Computed values

the (10-11) face of ruthenium with one gallium atom incorporated substitutionally in its first atomic layer was studied in rev-vdW-DF2, where its Ga z-coordinate relative to the top atoms of the clean slab (positive towards vacuum) equals 0.20 Å, its deviation of the gallium atom from the regular lattice position equals 0.22 Å, its nearest-neighbor Ga–Ru distance equals 2.65 Å, its Bader charge of the gallium atom equals 0.26 e and its Δr_max (host atoms) equals 0.05 Å.